Calculated properties

Technetium incorporated on the indium sublattice in c-In₂O₃ (charge +2, spin 1, on the In site with 6 O at a mean 2.19 Å, about C2 symmetry, nucleus: Tc with 6 O at 1.90 to 2.13 Å, part of the defect and with the most spin) was studied in HSE06 (remark: not checked against measurements), where its ⁹⁹Tc nuclear quadrupole coupling constant (NQCC), eQV_zz/h equals 41.3 MHz and its electric field gradient asymmetry parameter equals 0.05. Technetium incorporated on the hafnium sublattice in monoclinic HfO₂ (charge -2, spin 1/2, about C1 symmetry, nucleus: Tc with 6 O at 2.07 to 2.33 Å, part of the defect and with the most spin) was studied in HSE06 (remark: not checked against measurements; the sign means little, as η is near 1), where its ⁹⁹Tc nuclear quadrupole coupling constant (NQCC), eQV_zz/h equals 24.9 MHz and its electric field gradient asymmetry parameter equals 0.95.